Simulation summary

According to r2SCAN with HSE06 band edges, a Na interstitial defect (Na_i) in β-silicon nitride (remark: a lower state may be missing; a further charge may be stable) has a highest stable charge of 1 e and a lowest stable charge of 0.00 e.

At the r2SCAN on HSE06 geometries level, the vacancy-vacancy pair (Vac_O–Vac_O) in A-type lanthanum oxide (charge +1, spin 1/2, on the O site with 6 La at a mean 2.73 Å and the O site with 4 La at a mean 2.39 Å, about Cs symmetry, nucleus: La with 5 O at 2.32 to 2.77 Å, 4.09 Å from the atom with the most spin, mean of 2 alike) shows a net spin on the atom (in its Voronoi cell) of 0.072 electrons.

According to r2SCAN, germanium-doped ZrO2 in the polar Pca2_1 phase, Ge on 6.25% of cation sites (coherent with the (001) plane of the polar phase at -1% biaxial strain, in its own most stable orientation, one SQS supercell (Zr30Ge2O64)) (remark: not checked against measurements) has a shortest edge of the pseudocubic cell of 5.003 Å, a middle edge of the pseudocubic cell of 5.112 Å and a longest edge of the pseudocubic cell of 5.265 Å.

According to HSE06 on r2SCAN geometries, an In atom (bonded to 5 O; to 6 O without the defect; 2.74 Å from the defect) at interstitial H (charge -1; as a hydroxyl; nearest metals In at 2.6 Å, In at 2.7 Å, In at 2.7 Å, In at 3.2 Å and In at 3.2 Å) in am-In2O3 (remark: such values missed their lab check, which had only other elements; a learned potential made the glass; it may ionize in a larger cell; metals trap two of the electrons, and in HSE06 such forms are almost never as stable as charge +1; includes a lasting rearrangement of the glass) has a quadrupole coupling C_Q of ¹¹⁵In of -283 MHz.

According to r2SCAN on HSE06 geometries, N on O's site next to N on O's site in monoclinic HfO2 (space group P21/c) (charge +2, spin 1, on the O site with 3 Hf at a mean 2.08 Å and the O site with 3 Hf at a mean 2.08 Å, about C1 symmetry, nucleus: N with 1 N at 1.27 Å and 2 Hf at 2.22 to 2.26 Å, part of the defect and with the most spin) (remark: the sign means little, as η is near 1) has a quadrupole coupling eQVzz/h of ¹⁴N of 0.94 MHz.

At the r2SCAN level, an H atom (of a hydroxyl; nearest O at 0.978 and 1.84 Å; its O has Ga at 1.90 Å (which has 4 O), Ga at 2.03 Å (5 O)) at interstitial H (charge +1; as a hydroxyl; nearest metals Ga at 2.3 Å, Ga at 2.4 Å, In at 2.6 Å, Ga at 3.0 Å and Ga at 3.0 Å) in a-InGaZnO4 model prepared by cooling at 3 K/ps (remark: such values missed their lab check, which had only other elements; a learned potential made the glass) shows a quadrupole coupling C_Q of ²H of 0.247 MHz and a field-gradient asymmetry η of 0.05.

According to harmonic transition-state theory on optB88-vdW//rev-vdW-DF2, the reaction Ru(CH2CHCHCH2)(PhEt)* + O* → Ru(PhEt)* + CH2CHCHCH2O* on Ru(0001) (PhEt: ethylbenzene) (remark: the same calculation in rev-vdW-DF2 missed its lab check on barriers; only an estimate, as no saddle converged) has a log10 of the forward rate constant in s⁻¹ (200 °C, per site at unit coverages) of -7.6, a log10 of the forward rate constant in s⁻¹ (300 °C, per site at unit coverages) of -4.0, a log10 of the forward rate constant in s⁻¹ (400 °C, per site at unit coverages) of -1.4 and a log10 of the backward rate constant in s⁻¹ (300 °C, per site at unit coverages) of -3.4.

At the rev-vdW-DF2 level, SiH2Cl on Si-terminated hexagonal MoSi2(10-11) (remark: a pose with a barely broken bond is lower; some starts fell apart, so it may be short-lived) shows a shortest bond from adsorbate Si to surface Mo of 2.58 Å, a shortest bond from adsorbate Si to surface Si of 2.73 Å, a shortest bond from adsorbate H to surface Mo of 1.79 Å, a longest Si-H bond length within the adsorbate of 1.82 Å and a Si-Cl bond length within the adsorbate of 2.17 Å.

According to rev-vdW-DF2, an ordered monolayer of the alkyne C8H6 (Si-H* + R-C≡CH → Si-CH=CHR*, R = phenyl) on Si(111), with one H on each top Si atom (remark: this kind of calculation missed its lab check) has a packing density with the lowest energy per molecule (out of 3.13, 3.91 and 5.21) of 3.91 molecules/nm².

According to PBEsol, polar orthorhombic (Pca21) Hf0.5Zr0.5O2 with Sc on 6.25% of the cation sites and F on 3.12% of the anion sites (stress-free, one quasi-random Hf15Zr15Sc2O62F2 cell, single domain, axis 1 the long one and 3 along the polarization as counted from fluorite) (remark: not checked against measurements) has a piezoelectric constant d33 of -2.0 pm/V, a piezoelectric constant d31 of -2.5 pm/V, a piezoelectric constant d32 of -2.4 pm/V, a piezoelectric constant d15 of -3.0 pm/V, a piezoelectric constant d24 of 7.8 pm/V and a piezoelectric constant d33,f of a clamped film (along c) of -3.55 pm/V.

According to r2SCAN+rVV10, an inhibitor layer of phenylphosphonic acid (bound by PhPO3H2 + OH* → PC6H6O3* + H2O) on amorphous SiO2 surface with an OH density of 4.1 nm⁻² (1.45 nm² supercell, coverage of 0.7 molecules/nm²) (remark: one patch of a glass that a learned potential made; the slab has a lower form) has a mean length of the O-Si bonds to the surface of 1.63 Å, a mean Bader charge of a molecule's largest adsorbed fragment of -0.82 e and a change in the cell's dipole moment from the uninhibited surface (positive if its positive end points outward) of 0.17 e Å.

According to PBE0-D3(BJ), gaseous ReCl6 (remark: spin-orbit coupling is treated only roughly) has a Re-Cl distance (centre to ligand) of 2.269 Å, an intrinsic atomic orbital charge on the central Re of 1.32 e and a Bader charge on the central Re of 2.24 e.

According to PBE0-D3(BJ), the gas-phase reaction TaF4(SH) → TaF4 + SH (remark: not checked against measurements) has a bond dissociation enthalpy at 298 K of 326.4 kJ/mol and a reaction entropy at 298 K and 1 bar of 153 J/(mol K).

At the r2SCAN+rVV10 level, initially bare NiSi(010), in the setting Pnma, whose b is the shortest axis, after adsorbing 3.5 H per nm² (1.13 nm² cell) (remark: the starting surface has a lower form) shows a mean Bader charge before the modification (surface Si bonded to 1 H of the added atoms) of 0.28 e, a mean Bader charge after the modification (surface Si bonded to 1 H of the added atoms) of 0.88 e, a mean length of the intact back bonds to Ni, Si before the modification (surface Si bonded to 1 H of the added atoms) of 2.349 Å and a mean length of the intact back bonds to Ni, Si after the modification (surface Si bonded to 1 H of the added atoms) of 2.407 Å.

At the r2SCAN-D4//ωB97X-D3(BJ) level, the gas-phase ion-pair formation e⁻ + MgCl(OtBu) → Mg(OtBu)⁺ (rearranged) + Cl⁻ + e⁻ (remark: not checked against measurements) shows a thermochemical threshold energy at 0 K of 8.24 eV.

At the PBEsol level, hydrogen at the coincidence-lattice interface between the (110) face of Mo and the (0001) face of Ru (one solute per 1.05 nm² of interface, lattice-matched at 15:16 surface cells with a 24.7° twist, mismatch strain of 3% and 0.9% taken up by Ru) (remark: the same calculation in r2SCAN missed its lab check; an idealized interface, with no sites tried inside the Ru) shows a Rice-Wang change in the work of separation per solute atom (negative if embrittling) (solute on the Ru fracture surface) of -0.74 eV.

According to r2SCAN+rVV10, an F atom (bonded to Ir of the surface) of reacted CF2 (split into CF (on Ir and O) and F (on Ir)) on Ir(111) with a quarter monolayer of O adsorbed at fcc hollows in a (2×2) pattern (0.98 nm⁻² coverage) (remark: other products may be lower) has a bond length F-Ir (to the surface) of 1.95 Å and a height above the adsorbate-free surface's top heavy atom of 0.7 Å.

According to rev-vdW-DF2 on r2SCAN+rVV10 geometries, free-standing monolayer h-BN with a four-atom hole (one N and its three neighbours) whose 6 rim atoms each carry one H, plus one adsorbed Ru atom (remark: the same calculation in r2SCAN+rVV10 missed its lab check) has an energy relative to the free atom (at the transition state for passing through) of -0.66 eV and an energy relative to an adatom on the pristine sheet (at the transition state for passing through) of 0.49 eV.

According to transition-state theory on r2SCAN+rVV10, (cyclopentadienyl)tris(dimethylamido)zirconium adsorbed on a full inhibitor layer of aniline (bound by aniline → C6H6N* + ½ H2; 2.0 per nm²), less one molecule per cell, on bare (110) face of tungsten (1.48 nm² periodic slab model) (remark: not checked against measurements; with estimated vibrations) has a Arrhenius activation energy of molecular desorption (250 °C) of 1.75 eV, a log10 of the prefactor of molecular desorption in s⁻¹ (250 °C) of 24.1, a log10 of the rate constant of molecular desorption in s⁻¹ (150 °C) of 3.3, a log10 of the rate constant of molecular desorption in s⁻¹ (250 °C) of 7.3 and a log10 of the rate constant of molecular desorption in s⁻¹ (350 °C) of 10.0.

According to r2SCAN+SOC, cubic Ga7Pt3 (space group Im-3m) (DFT-r2SCAN optimised crystal structure) has a product ρλ of resistivity and mean free path (constant mean free path) of 18.2 ×10⁻¹⁶ Ω m².

According to a collision-limit estimate on ωB97M-V//PBE0-D3(BJ), the gas-phase reaction ReO3Me → ReO3 + Me (remark: not checked against measurements) has a log10 of an upper bound on the high-pressure rate constant in s⁻¹ (200 °C) of -18.0, a log10 of an upper bound on the high-pressure rate constant in s⁻¹ (300 °C) of -11.7 and a log10 of an upper bound on the high-pressure rate constant in s⁻¹ (400 °C) of -7.2.

According to r2SCAN, a N interstitial defect (N_i) in α-gallium oxide (space group R-3c) (remark: the spin is unsure; a lower state may be missing) has a unpaired electrons (charge +5) of 0.0, a unpaired electrons (charge +3) of 0.0, a unpaired electrons (charge +1) of 2, a unpaired electrons (charge 0) of 1, a unpaired electrons (charge -1) of 0.0 and a local moment on the N atom (charge +1, in its PAW sphere) of 0.84 μB.

According to CCSD(T)//ωB97X-D3(BJ), gas-phase silyl group transfer between TaCl5 and SiHCl3 producing Ta(SiCl3)Cl4 and HCl (remark: not checked against measurements) has a reaction enthalpy at 298 K of 119.7 kJ/mol.

At the transition-state theory on HSE06-D3(BJ)//r2SCAN+rVV10 level, the reaction SiH4(g) → SiH3* + H* (dissociative adsorption; SiH3 goes to the Ge atom and H to the Si atom) at the two atoms of one dimer (bare Si and bare Ge) on otherwise H-covered Si(001)-2×1 (2.36 nm² cell) (remark: r2SCAN+rVV10 missed its lab check on barriers) shows a log10 of the rate constant of crossing the barrier in s⁻¹ (from the adsorbed state, 800 °C) of 10.7 and a log10 of the rate constant of crossing the barrier in s⁻¹ (from the adsorbed state, 1000 °C) of 11.0.